DFT results

compound	symmetry	case	functional	remark	result
cubic ScAl	Pm-3m, no. 221	vacancy-mediated Sc self-diffusion, self-diffusion, element-rich limits from the pure elements or the onset of spontaneous vacancy formation, other compounds neglected	optB86b-vdW on r2SCAN geometries	the same calculation in r2SCAN missed its lab check; the whole cell distorts, so it may depend on the cell's size; an upper bound; diffusion in real samples may be far faster	activation energy of diffusion with equilibrium vacancies, Sc-rich 2.60 eV; activation energy of diffusion with equilibrium vacancies, Al-rich 1.65 eV
amorphous Ga2O3	-	Ga atom (bonded to 5 O; 3.19 Å from the defect) at an O vacancy holding one H (charge +1; as H on metal; the missing O was bonded to 3 Ga; nearest metals Ga at 1.9 Å, Ga at 2.1 Å, Ga at 2.1 Å, Ga at 3.0 Å and Ga at 3.2 Å)	r2SCAN	not checked against measurements; a learned potential made the glass; without the cell's charged background, about 0.2 eV higher per unit of positive charge; with the core hole its sign may differ	Ga 1s binding energy shift without final-state effects, relative to the Ga average in the defect-free film -0.21 eV; Ga 1s binding energy shift without final-state effects, relative to the same atom in the absence of the defect 0.07 eV
clean GaN(000-1) with a 2×2 Ga-adatom reconstruction	-	neutral Sb atom on N's site, 1.05 nm² slab cell	r2SCAN+rVV10	-	mean length of the Sb atom's bonds to the host (in the top atomic layer (a site that bears an adatom)) 2.72 Å; ⟨d(Sb–host)⟩, top layer, threefold site 2.62 Å; avg. Sb-host bond length (Sb in atomic layer 3) 2.47 Å; ⟨d(Sb–host)⟩, layer 5 2.38 Å
a-InGaZnO (In:Ga:Zn = 2:1:3)	-	O atom (neighbours Ga at 1.80 Å (which has 4 O), In at 2.05 Å (5 O), Zn at 2.08 Å (5 O); 2.51 Å from the defect) at an O vacancy holding two H (charge 0; as two H on metals; the missing O was bonded to 1 Ga and 3 Zn; nearest metals Zn at 1.9 Å, Zn at 2.0 Å, Zn at 2.5 Å, Ga at 3.2 Å and Zn at 3.3 Å)	r2SCAN ΔSCF	not checked against measurements; a learned potential made the glass	O 1s binding energy relative to the average for oxygen in the defect-free film -0.42 eV